DFT results

- orthorhombic zirconium tantalum nitride (ZrTaN3) [No. 63]: DFT-PBEsol ΔEf -1.43 eV atom⁻¹
- monoclinic NbSbO4 [No. 15]: hybrid DFT (HSE06) calculated Eg^dir 3.33 eV, calculated band gap including spin-orbit coupling 3.19 eV [experiment: NbSbO4 (Pna21): band gap = 3.1 eV (powder), band gap = 3.12 eV (powder)]
- tetragonal platinum germanide (Pt3Ge) [No. 140]: DFT (r2SCAN) D_calc 17.88 g/cc, E_hull (compound itself excluded from the hull) 13 meV per atom, cohesive energy per atom 5.54 eV atom⁻¹, D(EF) 0.17 per eV per atom
- triclinic Y7Cu16O29(BO3) [No. 1]: hybrid DFT (HSE06) volume per atom 10.8 Å3/atom